Task: estimate the HSE06-D3(BJ)//r²SCAN+rVV10 with a CCSD(T) cluster correction result for the etch step (*Si)GeI3 + HF(g) → *SiH + GeI3F(g) (HF breaking the last Ge-Si back bond) on H-terminated Si(111) with one H per top-layer Si atom (surface unit cell of 1.15 nm²) (remark: not checked against measurements).
Answer: ΔE<sub>ads</sub> before reaction (negative if bound) -0.19 eV, overall reaction energy, separated reactants to separated products 0.60 eV, ΔE<sub>rxn</sub> (separated reactants → adsorbed products, before desorption) 0.10 eV and E<sub>des</sub>(product) 0.50 eV

Task: estimate the RPBE//r²SCAN+rVV10 result for the etch step (*O)3ZrF + HCl(g) → (*O)2ZrClF···*OH (HCl adding across the Zr-O back bond; Zr in place of the reacting Si atom) on low-cristobalite SiO<sub>2</sub>(101) carrying 4.9 single silanol (≡Si–OH) sites per nm² (1.63 nm² supercell) (remark: not checked against measurements; a lower adsorbed state, with the proton already passed, may exist).
Answer: ΔE<sub>ads</sub> prior to reaction (< 0 when bound) 0.02 eV

Q: What does RPBE//r²SCAN+rVV10 give for the reaction GaCH3(g) + H* → GaH(CH3)* (insertion in a surface bond) at a surface P atom on H-covered In0.5Ga0.5P(001)-2×2 (one H on each dimer, 1.28 nm² cell) (remark: not checked against measurements; one random arrangement of the alloy)?
A: The adsorption energy of the reactant before it reacts (negative values mean binding) is -0.11 eV and the reaction energy ΔE, separated reactants → product is -0.79 eV.

Q: What does HSE06-D3(BJ)//r²SCAN+rVV10 give for the reaction PH3(g) → PH2* + H* (dissociative adsorption) at two neighbouring atoms of a step's edge (bare C and bare C) on otherwise hydrogen-covered (0001) face of 4H-SiC with bilayer steps (surface cell area 2.62 nm²) (remark: not checked against measurements)?
A: The adsorption energy of the reactant before it reacts (negative values mean binding) is -1.84 eV and the reaction energy ΔE, separated reactants → product is -3.84 eV.